Computed values

[DFT-r2SCAN] AlGe2N3 (P-6m2): V/N = 15.9 A^3/atom